DFT results

Ge3N4 in P31c, substitutional manganese impurity at the germanium site (site 2 of 2), sublattice concentration 1/12 by HISS -> theoretical energy gap between occupied and unoccupied states 2.262 eV, net spin magnetisation per cell 3 μB, highest spin moment of any atom 2.630 μB
CdZn3S2Te2 in P3m1, substitutional antimony impurity at the tellurium site (site 1 of 2), sublattice concentration 1/8 by LDA (remark: doubtful: the moment doesn't fit the electron count, so bands are partly filled on this k-mesh) -> theoretical energy gap between occupied and unoccupied states 0.000 eV
GaAl3P3Sb in P3m1, substitutional tin impurity at the gallium site, sublattice concentration 1/4 by optB88-vdW -> theoretical energy gap between occupied and unoccupied states 0.000 eV
In2NAs in P1, neutral missing indium atom (site 6 of 6), supercell size: 24 atoms by HSE06 (remark: doubtful: the moment doesn't fit the electron count, so bands are partly filled on this k-mesh) -> theoretical energy gap between occupied and unoccupied states 0.000 eV, net spin magnetisation per cell 2.002 μB, highest spin moment of any atom 0.553 μB
Ga2AlSb3 in Pmm2, neutral missing antimony atom (site 1 of 4), supercell size: 24 atoms by SOGGA11 -> theoretical energy gap between occupied and unoccupied states 0.000 eV
Mg3N2 in P63/mmc, substitutional carbon impurity at the nitrogen site (5-fold site), sublattice concentration 1/28 by HSE06 -> theoretical energy gap between occupied and unoccupied states 1.147 eV, net spin magnetisation per cell 1 μB, highest spin moment of any atom 0.353 μB
Zn4S3Se in Cm, substitutional iodine impurity at the sulfur site (site 1 of 6), sublattice concentration 1/12 by HLE16 -> theoretical energy gap between occupied and unoccupied states 0.000 eV
Ag8SF6 in R-3 by LDA -> theoretical energy gap between occupied and unoccupied states 0.000 eV
SiSSe in P-1, substitutional arsenic impurity at the sulfur site, sublattice concentration 1/12 by HSE06+D3(BJ) -> theoretical energy gap between occupied and unoccupied states 1.679 eV, net spin magnetisation per cell 1 μB, highest spin moment of any atom 0.394 μB
In6AlAs4Sb3 in Cm by r2SCAN -> theoretical energy gap between occupied and unoccupied states 0.000 eV
K3OBr in P4/mbm, neutral Br vacancy, 30-atom cell by evGW@r2SCAN -> theoretical energy gap between occupied and unoccupied states 1.827 eV
YCuSe2 in P3m1, neutral missing selenium atom (4-fold site), supercell size: 36 atoms by PBEsol (remark: doubtful) -> theoretical energy gap between occupied and unoccupied states 1.138 eV